DFT results

Bi1 Mn1 O6 Sb1 (P-31c) was studied in r2SCAN+U and PBEsol+U, where its ε_∞ equals 6.84, its lattice contribution to the static dielectric constant equals 20.8, its index of refraction (n) equals 2.61, its birefringence equals 0.088, its sub-bandgap reflectance equals 0.200 and its electronic dipole polarizability equals 18.0 Å³ per formula unit.
Within DFT-r2SCAN, CuCoSnS4 (Imma) is found to have a volume of 17.8 Å3/atom.